Q: What does HSE06 give for Rb2UI2Br4 in C2/m, No. 12?
A: The largest absolute integrated magnetization in any U atomic sphere is 1.94 μB.

Q: What does r²SCAN give for Zr4CSb2As in P-3m1, No. 164?
A: The interband ε2 at 3 eV is 13 and the interband ε2 at 5 eV is 9.5.